Calculated properties

[MACE-MPA-0 (machine-learned potential)] Hf3C2N (space group P-3m1): lowest zone-center optical phonon frequency (negative if imaginary) = 91.49 cm^-1
[MACE-MPA-0 (machine-learned potential)] trigonal Nb₅WC₃ (space group P3m1): lowest zone-center optical phonon frequency (negative if imaginary) = 46.89 cm^-1
[r2SCAN meta-GGA] tetragonal Co₂NiAl (space group P4/mmm), at 3 GPa: lowest zone-center optical phonon frequency (negative if imaginary) = 187.8 cm^-1
[r2SCAN meta-GGA] tetragonal ZnO (space group P4₂/mmc): lowest zone-center optical phonon frequency (negative if imaginary) = -34.20 cm^-1
[MACE-MPA-0+D3(BJ) (machine-learned potential)] rhombohedral WS₂, +6.75% shear strain between [11-20] and [0001]: lowest zone-center optical phonon frequency (negative if imaginary) = 274.4 cm^-1
[MACE-MPA-0 (machine-learned potential)] rhombohedral BaPt₃ (space group R3̄m), -4.5% uniaxial strain along [11-20], other dimensions held: lowest zone-center optical phonon frequency (negative if imaginary) = 37.47 cm^-1
[DFT (PBEsol)] tetragonal Ba₂Sc₂O₅ (space group P4/mmm), at 9 GPa: lowest zone-center optical phonon frequency (negative if imaginary) = 94.52 cm^-1
[DFT (PBEsol)] Ga3AlPAs3 (space group Pmm2), -3% biaxial strain in the (001) plane: lowest zone-center optical phonon frequency (negative if imaginary) = 64.17 cm^-1
[rVV10] trigonal ReNiPdSe₆ (space group P312): lowest zone-center optical phonon frequency (negative if imaginary) = -63.86 cm^-1
[SevenNet-l3i5 (machine-learned potential)] Lu2InSn3O6 (space group C2/m), -3% biaxial strain in the (010) plane, other dimensions held: lowest zone-center optical phonon frequency (negative if imaginary) = 38.87 cm^-1
[HSE06 hybrid DFT] tetragonal GaIn₄N₅ (space group I4̄m2), on the lattice of ScIn4N5: lowest zone-center optical phonon frequency (negative if imaginary) = 85.52 cm^-1
[PET-OMat-S (machine-learned potential)] rhombohedral LuTaC₂ (space group R3̄m): lowest zone-center optical phonon frequency (negative if imaginary) = 106.2 cm^-1
[rVV10] monoclinic In₂PbGeTe₂ (space group Cm), +3% biaxial strain in the (001) plane, other dimensions held: lowest zone-center optical phonon frequency (negative if imaginary) = 24.20 cm^-1
[DFT (PBEsol)] orthorhombic NiAu₂Zn (space group Pmmm): lowest zone-center optical phonon frequency (negative if imaginary) = 70.02 cm^-1
[SG4] Cu3Au-type HfPt₃, -2.25% biaxial strain in the (001) plane: lowest zone-center optical phonon frequency (negative if imaginary) = 112.7 cm^-1
[PET-MAD-S 1.6 (machine-learned potential)] HfNbCSi (space group Pmn21): lowest zone-center optical phonon frequency (negative if imaginary) = 104.5 cm^-1